Computed values

Calculations on SnGe3Se3Te (Amm2) (biaxial ε∥ = +2%, (100) plane) with HSE06 yield a volume of 25.8 Å³/atom. Calculations on CoC4N2H4Cl2 (Cmmm) with rev-vdW-DF2 yield a largest spin moment on one atom of 0.898 μB. With MACE-MPA-0 (machine-learned potential), we obtain for W3CrO12 (Cm) (biaxial ε∥ = +2%, (001) plane) an energy relative to the unstrained cell of 8.392 meV/atom and a mean in-plane stress, positive in tension of 4.241 GPa. Calculations on Sc3Cu3SeS5 (P31m) with GGA-PBEsol yield a calculated band gap of 0.73 eV. With HSE06, we obtain for CsRb3Na2Li2Te4 (Fmm2) (remark: doubtful) a hole mass (harmonic mean over directions) of 0.909 m_e. With GGA-PBEsol, we obtain for Li2YScTe4 (P-1) a volume of 26.0 Å³/atom. Calculations on Ir5Al (P4/mmm) with MS-B86bl yield a volume of 14.4 Å³/atom. Calculations on MgLiP (P4/nmm) with BEEF-vdW yield an elastic constant C33 of 119.7 GPa, an elastic constant C44 of 57.44 GPa, a Poisson's ratio (Hill average) of 0.187, a longitudinal speed of sound in a polycrystal of 7.524 km/s, a transverse speed of sound in a polycrystal of 4.669 km/s and an elastic Debye temperature of 609.5 K.